Within PBEsol, at the excited state's structure, Lu4B2O9 [P2_1/c, no. 14] is found to have an energy gap from the Ce³⁺ 5d level up to the bottom of the conduction band of 0.85 eV.